Calculations on an orthorhombic (Pca2_1) Hf0.5Zr0.5O2(001) ferroelectric capacitor with W(110) electrodes at zero bias (8 cation planes thick, ordered alloy, bcc W strained to fit the film, abrupt single-domain model, polarization counted from cubic fluorite, polarized from bottom to top, with one added O atom between cation planes 3 and 4 from the bottom, one per 79 Å², neutral cell) with PBEsol on r²SCAN+rVV10 geometries (remark: not checked against measurements) yield a defect formation energy of the additional O, from O2 at 0 K, without corrections of 1.31 eV.
With PBEsol on r²SCAN+rVV10 geometries, we obtain for an orthorhombic (Pca2_1) Hf0.5Zr0.5O2(001) ferroelectric capacitor with Mo(110) electrodes at zero bias (8 cation planes thick, ordered alloy, bcc Mo strained to fit the film, abrupt single-domain model, polarization counted from cubic fluorite, polarized from bottom to top, with one added O atom between cation planes 2 and 3 from the bottom, one per 79 Å², neutral cell) (remark: not checked against measurements) a defect formation energy of the additional O, from O2 at 0 K, without corrections of 1.22 eV.